When a top Sn atom (originally bonded to 6 F) carrying 4 C2H5 (the surface has 4 F fewer) on SnF4(001) (1.65 nm² cell) is calculated with r²SCAN+rVV10 (remark: a ligand is more a radical than an anion; a state is an ion pair, not a neutral adsorbed molecule; a state may be metastable; its electronic state is in doubt), the Bader partial charge on the tin atom is 1.51 e, the overall QTAIM (Bader) charge of the ligands is -0.52 e, the outward displacement Δz of the tin atom is 3.60 Å and the number of surface atoms still bonded to the Sn atom is 0. We ran r²SCAN+rVV10 on a tin atom occupying a tellurium lattice site (Sn_{Te}) in rhombohedral Bi2Te3 (No. 166) (on the 6c site with 3 Bi + 2 Te neighbours at a mean 3.36 Å) and found that its tin Bader net charge at a total defect charge of 0 is 0.24 e, its tin Bader net charge at a total defect charge of -1 is 0.18 e and its tin Bader net charge at a total defect charge of -2 is 0.11 e.